Simulation summary

* AlNi (space group Pm-3m), randomly distributed Ni_Al substitutional defects, defect-to-lattice-site ratio 11.8:100, corresponding to 24% of the aluminum positions: LDA on PBEsol geometries (remark: a cell changed shape, which a film might not allow) density of states at the Fermi level 0.60 states/(eV atom)
* otherwise hydrogen-terminated Si(110) surface, band of the antisymmetric Si-H stretch of SiH3 bonded to Si (one mode per cell) at the reacting site after the step SiH3Cl(g) → SiH3* + Cl* (at two bonded surface atoms (bare Si and bare Si)), supercell cross-section 1.3 nm²: r2SCAN+rVV10 (remark: the product may have lower forms) harmonic wavenumber 2213 cm-1, anharmonic wavenumber (Morse estimate) 2136 cm-1, harmonic wavenumber with D in place of H 1598 cm-1
* one indium atom on free-standing graphene with a six-atom hole (one ring) whose 6 rim atoms are replaced by nitrogen: RPBE on r2SCAN+rVV10 geometries (remark: not checked against measurements; leaving the opening costs more) barrier to pass through the sheet from where it lands 0.39 eV
* *C2H4 → *CH2CH + *H over Co(0001): RPBE//rev-vdW-DF2 activation barrier from the adsorbed reactant 0.68 eV, energy of the transition state relative to the gas-phase reactant 0.41 eV
* *CHC(O)CHC(C)O → *CC(O)CHC(C)O + *H over Mo(111): harmonic transition-state theory on r2SCAN+rVV10//rev-vdW-DF2 (remark: the same calculation in rev-vdW-DF2 missed its lab check on barriers) log10 of the forward rate constant in s⁻¹ (200 °C) 4.8, log10 of the forward rate constant in s⁻¹ (300 °C) 6.3, log10 of the forward rate constant in s⁻¹ (400 °C) 7.4, log10 of the backward rate constant in s⁻¹ (300 °C, per site at unit coverages) 5.6
* the reaction Ru(CH3CH)Cp(CO)2* → RuCp(CO)2* + CH3CH* on Ru(0001): harmonic transition-state theory on r2SCAN+rVV10//rev-vdW-DF2 (remark: the same calculation in rev-vdW-DF2 missed its lab check on barriers; the barrier may be too low, as DFT didn't follow the whole path) log10 of the forward rate constant in s⁻¹ (200 °C) 12.7, log10 of the forward rate constant in s⁻¹ (300 °C) 12.8, log10 of the forward rate constant in s⁻¹ (400 °C) 12.8, log10 of the backward rate constant in s⁻¹ (300 °C, per site at unit coverages) 3.0
* fcc Ir(100) under a thin melt-quenched SiC layer, layer of 44 atoms per nm², mean of 2 samples, 118 Å² surface cell: r2SCAN + Boltzmann transport (remark: this method missed its lab check; a learned potential made the layer) diffuseness 1 - p of electron scattering (share of drift momentum lost, 0 if specular) 0.711, added resistivity times thickness per surface of a thick film 5.27 μΩ cm nm
* one added water molecule (whole or as two hydroxyls) in amorphous Ga-Zn oxide (Ga:Zn = 2:1), at a site beside a void where it rests at charge 0 as two hydroxyls, with O bonded to Zn at 1.98 Å, Zn at 2.31 Å, and O bonded to Ga at 1.91 Å, Zn at 1.98 Å: DD-PBE0 (remark: a learned potential made the glass; not checked against measurements, and a related check on crystals missed; one site in one model; includes a lasting rearrangement of the glass) energy as two hydroxyls less that as the whole molecule 0.02 eV